DFT results

[r²SCAN] chalcopyrite ZnGeP2 (space group I-42d), gap: HSE06, wavelength: 589, thickness: 500: calculated Kane energy at the minimum direct band gap = 0.00 eV